Simulation summary

[rev-vdW-DF2] α-cristobalite SiO2(101) with 4.9 single silanols per nm², band of the torsion of OH bonded to Zr (one mode per cell) at the reacting site before the step Zr-O-H* + Hf(NMe2)4 → Zr-O-Hf(NMe2)3* + HNMe2 (earlier: ZrCl4 binds at O-H and loses Cl as HCl, then H2O replaces the grafted group's Cl with OH, releasing HCl (three times)), 1.6 nm² cell (remark: not checked against measurements; less sure, as it couples to atoms that were held): IR intensity per cell from the dynamic dipole normal to the surface = 16 km/mol